Simulation summary

We ran RPBE on diffusion of the O interstitial or interstitialcy along the (10-12) twin boundary in WC-type TaN (remark: not checked against measurements) and found that its segregation energy from the same defect in bulk TaN (negative if bound) is -3.02 eV.